{"formula": "AlGaO3", "sg": "R3c, No. 161", "xc": "DFT-PBEsol", "B_0 [GPa]": 230}